{"formula": "ordered W₀.₅Mo₀.₅S₁.₇₅Se₀.₂₅", "sg": "Cm, monoclinic", "case": "-1.2% biaxial strain in the (100) plane", "xc": "PBE+D3(BJ)", "lattice constant a [Å]": 25.14, "lattice parameter b [Å]": 3.128, "lattice parameter c [Å]": 5.417, "calculated density [g/cm^3]": 6.890, "⟨d_NN⟩ [Å]": 2.405, "shortest bond length from S to its first coordination sphere [Å]": 2.387}
{"formula": "Pb3In2S6", "sg": "P3m1", "xc": "rev-vdW-DF2", "calculated density [g/cm^3]": 5.468, "⟨d_NN⟩ [Å]": 2.665, "lattice constant a [Å]": 4.029, "lattice parameter c [Å]": 22.54, "average distance from the Pb site to its 4 nearest neighbors [Å]": 2.848}
{"formula": "tetragonal BaTiO₃", "case": "-0.75% biaxial strain in the (001) plane", "xc": "HSE06", "computed direct band gap [eV]": 3.767, "observed": "unstrained BaTiO3 (P4mm): smallest direct gap = 3.05 eV (298 K, optical absorption)"}
{"formula": "ordered ZnS₀.₅Se₀.₅", "sg": "R3m, rhombohedral", "case": "+0.75% uniaxial strain along [1-100]", "xc": "LDA", "computed direct band gap [eV]": 1.115}